| Crystal | Symmetry | Functional | Directional harmonic mean hole mass ⟨1/m_h*⟩⁻¹ [mₑ] |
|---|---|---|---|
| molybdenum trisulfide (MoS3) | Pnma | rev-vdW-DF2 | 0.932 |